- SnSi4C (P3m1), -2% biaxial strain in the (0001) plane: rev-vdW-DF2 density of states within about 0.4 eV of the Fermi energy 0.246 states/eV per atom, average in-plane stress (tensile positive) -3.020 GPa